Simulation summary

Mn on Si's site in 4H-SiC (P63mc) (4H polytype, charge -2, spin 5/2, on the hexagonal site of Si, about C3v symmetry, nucleus: C with 4 Si at 1.86 to 1.90 Å, 4.78 Å from the atom with the most spin, mean of 9 alike) was studied in HSE06, where its isotropic ¹³C hyperfine coupling constant equals 1.85 MHz, its b(¹³C) (where A∥ = a + 2b) equals 0.32 MHz, its Voronoi spin population of the atom equals 0.009 electrons, its s-projected spin magnetization within the atom's PAW sphere equals 0.001 electrons and its PAW-sphere p spin population of the atom equals 0.004 electrons.